First-principles data

orthorhombic Fe3Ga2Si4 (Cmcm) was studied in r2SCAN, where its average volume per atom equals 12 Å^3/atom.
Within MACE-MPA-0 (machine-learned potential), tetragonal Co2Pd5Cu (I4/mmm) is found to have an average volume per atom of 14 Å^3/atom.